Computed values

* a free-standing (100) film of 6 cation layers cut from antipolar orthorhombic (Pbca) Hf0.5Zr0.5O2, indexed on a 10.0 × 5.2 × 5.1 Å cell, Hf and Zr in alternate planes, with 1 HCl taken up on each face per 27 Å² cell: r²SCAN on r²SCAN+rVV10 geometries (remark: not checked against measurements; the bare film is only metastable) total-energy change on adsorption per HCl added to the pristine slab (negative if stabilizing) -2.012 eV